First-principles data

Ti(NMe2)4 adsorbed on bare GaN(10-10), molecular adsorption, coverage 1.01 nm⁻² by RPBE-D3//r²SCAN+rVV10 (remark: not checked against measurements; partly dissociated, with a bond stretched by over 18%) → adsorption energy (negative if bound) -3.64 eV
HI adsorbed on Ru(0001) precovered with 1.3 cod per nm², 1.59 nm² cell, cod: 1,5-cyclooctadiene by RPBE//rev-vdW-DF2 (remark: the same calculation in rev-vdW-DF2 missed its lab check on clean surfaces) → adsorption energy (negative if bound) 0.00 eV
IrF5(ads) on Ir(100) by RPBE//rev-vdW-DF2 (remark: the same calculation in rev-vdW-DF2 missed its lab check) → adsorption energy (negative if bound) -2.74 eV, formation energy (against Ir(s), HF(g) and H2(g)) 3.37 eV
SiH3Br on (131)-oriented C54 TiSi2 with a mixed Si/Ti terminating layer (crystal axes chosen so that a < b < c) by r²SCAN+rVV10//rev-vdW-DF2 (remark: the same calculation in rev-vdW-DF2 missed its lab check; some starts fell apart, so it may be short-lived) → adsorption energy (negative if bound) -1.71 eV, formation energy (against SiH4(g), HBr(g) and H2(g)) -2.48 eV
CF2C(OH)CHC(CF3)OH on Al/Cu-terminated η2-CuAl(001) (axis setting b < c < a) by RPBE//rev-vdW-DF2 (remark: the same calculation in rev-vdW-DF2 missed its lab check) → adsorption energy (negative if bound) -0.80 eV, formation energy (against H2O(g), CH4(g), HF(g) and H2(g)) 10.80 eV
MoCl5 on Si(111) terminated by one Cl atom per surface Si atom, molecular adsorption, coverage 0.87 nm⁻² by rev-vdW-DF2//r²SCAN+rVV10 (remark: not checked against measurements; the gap nearly closes, so it's sensitive to the cell and method) → adsorption energy (negative if bound) -0.33 eV
O2 on clean Au(111), molecular adsorption, coverage 0.86 nm⁻² by rev-vdW-DF2 (remark: the same calculation in r2SCAN+rVV10 missed its lab check; the real surface's reconstruction is left out) → adsorption energy (negative if bound) -0.11 eV
chd adsorbed on Rh(111) precovered with 7.9 CO per nm², 1.01 nm² cell, chd: 1,3-cyclohexadiene by optB88-vdW//rev-vdW-DF2 (remark: the same calculation in rev-vdW-DF2 missed its lab check on clean surfaces) → adsorption energy (negative if bound) -1.70 eV, change in adsorption energy from the clean surface (positive if weaker) 0.61 eV